DFT results

Crystal, System, Method, Remark, O-H stretching mode frequency (harmonic) [cm-1], Bond length d(O-H) [Å], net atomic charge of H from Bader analysis [e]
interstitial H in amorphous In-Al-O with an In/Al atomic ratio of 2/1, "q = +1, O–H group with O–In = 2.17, 2.18, 2.41 Å and H···O = 1.57 Å to the next O", r2SCAN meta-GGA, a learned potential made the glass; this method's wavenumbers just missed their lab check, 2914, 1.006, 0.62
interstitial H in amorphous In-Ga-Sn oxide (In:Ga:Sn = 1:1:1), "charge -1, as a hydroxyl whose O is bonded to Sn at 2.20 Å, In at 2.31 Å, In at 2.41 Å, with the next O 1.64 Å from H", r2SCAN meta-GGA, a learned potential made the glass; this method's wavenumbers just missed their lab check, 2845, 1.011, 0.62